Computed values

CdSiN2 (space group Pna2_1, orthorhombic), (010)-oriented surface, 13.3 Å thin film | DFT-HSE06 | mean distance to the nearest neighbour: 1.841 Å | distance between the film's outermost nuclei: 12.35 Å | shortest distance between two atoms: 1.648 Å
Ta2Ir2AlSb (space group I-42d), (110) surface, 6.4 Å film | DFT-r2SCAN | mean distance to the nearest neighbour: 2.559 Å | distance between the film's outermost nuclei: 4.858 Å | shortest distance between two atoms: 2.504 Å
Sc3Ga2N5 (space group Immm, orthorhombic), (010)-oriented surface, 6.7 Å thin film | DFT-HSE06 | mean distance to the nearest neighbour: 2.147 Å | distance between the film's outermost nuclei: 4.471 Å | shortest distance between two atoms: 2.088 Å
SnMoSe4 (space group Cm, monoclinic), isolated sheet, 2 layers thick | r2SCAN+rVV10 | mean distance to the nearest neighbour: 2.573 Å | height between the outermost atoms: 9.545 Å | mean spacing of the layers: 6.181 Å
BaAg4As2 (space group P4_2/mnm, tetragonal), (001)-oriented surface, 4.3 Å thin film | DFT-r2SCAN | mean distance to the nearest neighbour: 2.617 Å | distance between the film's outermost nuclei: 5.171 Å | shortest distance between two atoms: 2.536 Å
Sr2MgRhO6 (space group I4/m, tetragonal), (100)-oriented surface, 11.0 Å thin film | DFT-r2SCAN (remark: not the ground state) | mean distance to the nearest neighbour: 2.039 Å | distance between the film's outermost nuclei: 10.31 Å | shortest distance between two atoms: 1.835 Å
CsTlTeSe2 (space group C2/m), (010) surface, 10.7 Å film | DFT-r2SCAN | mean distance to the nearest neighbour: 2.895 Å | distance between the film's outermost nuclei: 8.934 Å | shortest distance between two atoms: 2.546 Å
CrMn2Ni (space group Fm-3m, cubic), (110)-oriented surface, 6.0 Å thin film | DFT-PBEsol (remark: doubtful) | mean distance to the nearest neighbour: 2.402 Å | distance between the film's outermost nuclei: 4.230 Å | shortest distance between two atoms: 2.344 Å
SrLa2S2F4 (space group I4/mmm), (100) surface, 4.0 Å film | DFT-HSE06 | mean distance to the nearest neighbour: 2.519 Å | distance between the film's outermost nuclei: 4.340 Å | shortest distance between two atoms: 2.434 Å
Li2TeS3 (space group P2_1/c, monoclinic), (010)-oriented surface, 11.3 Å thin film | DFT-PBEsol | mean distance to the nearest neighbour: 2.400 Å | distance between the film's outermost nuclei: 9.478 Å | shortest distance between two atoms: 2.282 Å
SrBiO3 (space group R-3, rhombohedral), (11-20)-oriented surface, 6.1 Å thin film | DFT-HSE06 | mean distance to the nearest neighbour: 2.122 Å | distance between the film's outermost nuclei: 5.266 Å | shortest distance between two atoms: 1.997 Å
ScPt2Zn (space group I-4m2, tetragonal), (100)-oriented surface, 3.8 Å thin film | DFT-r2SCAN | mean distance to the nearest neighbour: 2.619 Å | distance between the film's outermost nuclei: 3.691 Å | shortest distance between two atoms: 2.580 Å
CaAuIn (space group Pnma, orthorhombic), (100)-oriented surface, 3.6 Å thin film | DFT-r2SCAN | mean distance to the nearest neighbour: 2.871 Å | distance between the film's outermost nuclei: 2.508 Å | shortest distance between two atoms: 2.831 Å
Ti2RuSi2, (100) film, about 9 Å thick (on the ordered crystal's own axes), with Ta for the outermost Ti | DFT-PBEsol | mean distance to the nearest neighbour: 2.462 Å | height between the outermost atoms: 8.177 Å | distance from a replaced site to the nearest atom of the rest of the film: 2.593 Å
HfPdSb (space group Pnma, orthorhombic), (010)-oriented surface, 4.4 Å thin film | DFT-r2SCAN | mean distance to the nearest neighbour: 2.752 Å | distance between the film's outermost nuclei: 3.171 Å | shortest distance between two atoms: 2.721 Å
Li6AsSb (space group P-6m2), (11-20) surface, 4.5 Å film | DFT-PBEsol | mean distance to the nearest neighbour: 2.567 Å | distance between the film's outermost nuclei: 2.721 Å | shortest distance between two atoms: 2.468 Å